First-principles data

* Sr2NF (R-3m): DFT-r2SCAN K_0 61 GPa
* Sr5Pa5O18 (P-1): DFT-r2SCAN total spin magnetic moment with spin-orbit coupling 0.44 μB per formula unit
* Pd6InTe2 (P-62m, no. 189): DFT-r2SCAN computed band gap in the presence of spin-orbit coupling 0.00 eV
* Sc3Ir7B2 (Cmmm): DFT-r2SCAN PDOS(E_F) of scandium 3d orbitals per eV per atom of Sc 0.26, PDOS(E_F) of iridium 5d orbitals per eV per atom of Ir 0.56, PDOS(E_F) of boron 2p orbitals per eV per atom of B 0.097